Simulation summary

NbCl4 (niobium tetrachloride) (C2/m) by r²SCAN → ion-clamped dielectric constant 4.31